DFT results

[rev-vdW-DF2] AlH₃ on the Al/Cu-terminated (101) facet of the θ phase of CuAl₂ (remark: this method missed its lab check on binding energies): ΔG of adsorption at 200 °C and a pressure of 10 Pa, harmonic adsorbate model = -0.37 eV, ΔG of adsorption at 300 °C and a pressure of 10 Pa, harmonic adsorbate model = -0.13 eV, ΔG of adsorption at 400 °C and a pressure of 10 Pa, harmonic adsorbate model = 0.11 eV
[r2SCAN+rVV10//rev-vdW-DF2] NO* on Al/Ru-terminated RuAl(110) (remark: the same calculation in rev-vdW-DF2 missed its lab check on binding energies; the slab's lower magnetic state isn't used): ΔG of adsorption at 200 °C and a pressure of 10 Pa, harmonic adsorbate model = -1.68 eV, ΔG of adsorption at 300 °C and a pressure of 10 Pa, harmonic adsorbate model = -1.44 eV, ΔG of adsorption at 400 °C and a pressure of 10 Pa, harmonic adsorbate model = -1.21 eV
[rev-vdW-DF2] Al(hfac)(CH3)2 adsorbed on Rh(100), hfac: hexafluoroacetylacetonate (remark: this method missed its lab check on binding energies): ΔG of adsorption at 200 °C and a pressure of 10 Pa, harmonic adsorbate model = -1.12 eV, ΔG of adsorption at 300 °C and a pressure of 10 Pa, harmonic adsorbate model = -0.77 eV, ΔG of adsorption at 400 °C and a pressure of 10 Pa, harmonic adsorbate model = -0.43 eV
[rev-vdW-DF2] Al(N(CH₃)₂)2(CH₃) adsorbed on Al-terminated Al₃Ti(110) (remark: this method missed its lab check on binding energies): ΔG of adsorption at 400 °C and a pressure of 10 Pa, harmonic adsorbate model = -0.34 eV
[r2SCAN+rVV10//rev-vdW-DF2] Al(N(CH₃)₂)(C₂H₅)₂* on D0₂₃-ZrAl₃(110) (Al-terminated) (remark: the same calculation in rev-vdW-DF2 missed its lab check on binding energies; some starts fell apart, so it may be short-lived): ΔG of adsorption at 200 °C and a pressure of 10 Pa, harmonic adsorbate model = -0.81 eV, ΔG of adsorption at 300 °C and a pressure of 10 Pa, harmonic adsorbate model = -0.49 eV, ΔG of adsorption at 400 °C and a pressure of 10 Pa, harmonic adsorbate model = -0.18 eV
[rev-vdW-DF2] N(CH₃)₃ on the Al-terminated (10-11) surface of Ni₂Al₃ (remark: this method missed its lab check on binding energies): ΔG of adsorption at 200 °C and a pressure of 10 Pa, harmonic adsorbate model = 0.19 eV, ΔG of adsorption at 300 °C and a pressure of 10 Pa, harmonic adsorbate model = 0.45 eV, ΔG of adsorption at 400 °C and a pressure of 10 Pa, harmonic adsorbate model = 0.70 eV
[optB88-vdW//rev-vdW-DF2] HiPr-amd adsorbed on Al-terminated NiAl(100), HiPr-amd: N,N'-diisopropylacetamidine (remark: the same calculation in rev-vdW-DF2 missed its lab check on binding energies): ΔG of adsorption at 200 °C and a pressure of 10 Pa, harmonic adsorbate model = -1.25 eV, ΔG of adsorption at 300 °C and a pressure of 10 Pa, harmonic adsorbate model = -0.91 eV, ΔG of adsorption at 400 °C and a pressure of 10 Pa, harmonic adsorbate model = -0.57 eV
[rev-vdW-DF2] Ti(C₆H₆)₂ adsorbed on the (131) surface of C54-phase TiSi₂ with mixed Si/Ti termination (lattice parameters a < b < c) (remark: this method missed its lab check on binding energies): ΔG of adsorption at 200 °C and a pressure of 10 Pa, harmonic adsorbate model = -0.13 eV, ΔG of adsorption at 300 °C and a pressure of 10 Pa, harmonic adsorbate model = 0.13 eV, ΔG of adsorption at 400 °C and a pressure of 10 Pa, harmonic adsorbate model = 0.38 eV
[rev-vdW-DF2] Ni(CH2CHCH2)2 adsorbed on Ni/Si-terminated NiSi(010) (axes b < a < c) (remark: this method missed its lab check on binding energies; some starts fell apart, so it may be short-lived): ΔG of adsorption at 200 °C and a pressure of 10 Pa, harmonic adsorbate model = -1.96 eV, ΔG of adsorption at 300 °C and a pressure of 10 Pa, harmonic adsorbate model = -1.65 eV, ΔG of adsorption at 400 °C and a pressure of 10 Pa, harmonic adsorbate model = -1.35 eV
[r2SCAN+rVV10//rev-vdW-DF2] IrF4 adsorbed on Ir(100) (remark: the same calculation in rev-vdW-DF2 missed its lab check on binding energies): ΔG of adsorption at 200 °C and a pressure of 10 Pa, harmonic adsorbate model = -2.03 eV, ΔG of adsorption at 300 °C and a pressure of 10 Pa, harmonic adsorbate model = -1.75 eV, ΔG of adsorption at 400 °C and a pressure of 10 Pa, harmonic adsorbate model = -1.49 eV